monoclinic Pd5Au2 (space group C2/m)
functional: r²SCAN
remark: the magnetic order is undecided
net magnetic moment: 0.18 μB/atom